Computed values

Within rigid-ion Morse (force field), ZrTi3O8 in Cmmm, no. 65 (+1.5% shear strain between [100] and [010]) is found to have a lowest zone-center optical phonon frequency (negative if imaginary) of 200.6 cm⁻¹. wurtzite CdS (-1.6% biaxial strain in the (0001) plane) was studied in Stillinger-Weber (force field), where its lowest zone-center optical phonon frequency (negative if imaginary) equals 97.06 cm⁻¹. Within SevenNet-0 (machine-learned potential), rock-salt HfC in Fm-3m (+0.5% biaxial strain in the (001) plane) is found to have a lowest zone-center optical phonon frequency (negative if imaginary) of 336.9 cm⁻¹. GaAl2Sb3 in P3m1, no. 156 (+2.4% uniaxial strain along [0001]) was studied in PET-OMAD-S (machine-learned potential), where its lowest zone-center optical phonon frequency (negative if imaginary) equals 44.41 cm⁻¹. Within SevenNet-l3i5 (machine-learned potential), Cd2SSe in P3m1 (at 1 GPa) is found to have a lowest zone-center optical phonon frequency (negative if imaginary) of 36.60 cm⁻¹. Within DFT-PBEsol, KNaAl2Te4 in I422, no. 97 (+3% uniaxial strain along [001]) is found to have a lowest zone-center optical phonon frequency (negative if imaginary) of 49.03 cm⁻¹. PtMn3 in Pm-3m was studied in PET-OMat-S (machine-learned potential) (remark: not the ground state), where its lowest zone-center optical phonon frequency (negative if imaginary) equals 132.4 cm⁻¹. CrZn2Te3 in Imm2 was studied in MACE-MPA-0 (machine-learned potential), where its lowest zone-center optical phonon frequency (negative if imaginary) equals 48.55 cm⁻¹.